DFT results

| formula | symmetry | system | theory | density of states within about 0.4 eV of the Fermi level [states/eV per atom] |
|---|---|---|---|---|
| Ga4N2PAs | P3m1 | P3m1 order with 40% unlike pairs | r²SCAN | 0.068 |